DFT results

optB88-vdW//r2SCAN+rVV10 gives the reaction [C2H5S]* + HfCl4 → Cl* + [C2H5S]HfCl3 at a full inhibitor layer of ethanethiol (bound by EtSH + OH* → C2H5S* + H2O; 3.3 per nm²) on amorphous HfO2 film surface with an areal OH density of 6.7/nm² (1.19 nm² cell) (remark: not checked against measurements; in the adsorbed product the ligand only bridges to the surface; one patch of a glass that a learned potential made) a reaction energy (from the separated reactants to the adsorbed products) of -1.16 eV.
one-shot HSE06 on r2SCAN+rVV10 orbitals and geometries gives a freestanding Hf0.5Zr0.5O2 membrane with (101) faces and 8 cation layers, derived from the polar oIII polymorph (Pca2_1) (polar axis c, Hf and Zr in alternate planes, 1×2 cell, with 3 × (OH⁻ added on the positive face and H⁺ added on the negative face) per 74 Å² cell) (remark: not checked against measurements; includes the effect of the field from its faces' net charge) an excess energy per surface area (mean of both faces, relative to the crystal and free H2O at 0 K) of 1.137 J/m², an energy relative to the bulk monoclinic (P21/c) phase and free H2O at 0 K of 392.5 meV per cation and an energy change from the bare film (per pair of charges put on the faces, taking up H2O, negative if favorable) of -2.041 eV.
B2GP-PLYP-D3(BJ)//ωB97X-D3(BJ) gives the gas-phase dissociative electron attachment e⁻ + 1,3-C4H6 → CH2CHCCH2 + H⁻ (parent molecule: 1,3-butadiene) (remark: not checked against measurements) a thermochemical threshold energy at 0 K of 3.71 eV.
RPBE predicts that interstitial C at the asymmetric 31° grain boundary (-5 -3 4)/(-3 2 1) in θ-CuAl2 (site ranked 1 of 95 from the most stable by a learned potential, 0.91 solute atoms per nm²) (remark: not checked against measurements) has a segregation energy from its most stable site in bulk CuAl2 (negative if bound) of -0.71 eV.
ωB97M-V//PBE0-D3(BJ) in PySCF predicts that the gas-phase reaction POCl3 + NH3 → POCl2(NH2) + HCl (remark: not checked against measurements; the barrier from the reactants' complex may be much higher) has an activation enthalpy at 298 K (one step, from separated reactants) of 99.4 kJ/mol.
rev-vdW-DF2 predicts that the reaction AlH(N(CH3)2)* → Al(N(CH3)2)* + H* on Al-terminated RuAl(100) (remark: this method missed its lab check) has an activation barrier from the adsorbed reactant of 0.93 eV.
HSE06 on r2SCAN+rVV10 geometries gives a freestanding anatase-phase (I41/amd) TiO2 nanosheet with (112) faces and 6 cation layers (with 1 × (O replaced by 2 Cl) on each face per 29 Å² cell) (remark: not checked against measurements; the k-mesh can miss a band edge) an ionisation energy (mean of both faces) of 8.63 eV, an electron affinity (mean of both faces) of 5.62 eV and a calculated band gap (counting any surface states) of 3.01 eV.
HSE06 on r2SCAN+rVV10 geometries gives rock salt-type GaN:Zn,Ti (25% Zn, 25% Ti, relative to all cations) (stress-free, one quasi-random Ga24Zn12Ti12N48 cell) (remark: the same calculation in r2SCAN+rVV10 missed its lab check) an energy relative to the wurtzite phase of 505.6 meV per formula unit.
ωB97M-V/C-PCM//B3LYP-D4 predicts that the reaction Si(OH)(NH2)3 + H3PO4 → NH3 + Si(OH)(NH2)2(OP(O)(OH)2) in water (undissociated molecules at 1 mol/L in pure water, no explicit solvent) (remark: checked against only a few measurements) has a Gibbs energy of reaction at 25 °C of -68.4 kJ/mol.
ωB97M-V with measured sublimation enthalpies and rev-vdW-DF2's formation energy of the solid gives the reaction Ru(acac)2(CO)2(g) + 6 Al(CH3CH(CH2)CH3)3(g) → RuAl6(s) + 2 CH3CCC(CH3)O(g) + 7 CH3CH(CH3)CH3(g) + 11 CH3C(CH2)CH3(g) + 2 CO(g) + H2(g) + 2 H2O(g) (acac: acetylacetonate) (remark: this method missed its lab check) a reaction enthalpy at 298 K of 5.94 eV.
PBEsol (partly with r2SCAN force constants) + T-matrix and Boltzmann transport gives the point defect F_i in Ge (charge -1, no free-carrier scattering, 1e20 defects/cm³) (remark: the same calculation in r2SCAN missed its lab check on dopants that give free carriers; the host's gap nearly or wholly closes in this functional) a lattice thermal conductivity at 300 K (with only the defect's force-constant change, as if it had no mass) of 41.5 W/(m K).
r²SCAN predicts that oxygen-deficient antipolar Pbca ZrO2 with cation fractions of 3.12% Y and 3.12% Ga compensated by vacancies at 1.56% of the oxygen positions (stress-free, one quasi-random Zr30YGaO63 cell) (remark: not checked against measurements) has a shortest edge of the pseudocubic cell of 5.053 Å, a middle edge of the pseudocubic cell of 5.110 Å and a longest edge of the pseudocubic cell of 5.265 Å.